Calculated properties

formula & symmetry & theory & orientationally averaged effective hole mass (harmonic average) [m_0] \\
\hline
α-Bi$_{2}$O$_{5}$Se & Aem2 & optB88-vdW & 1.617 \\
ZrO2 & C2/m & r²SCAN & 4.104 \\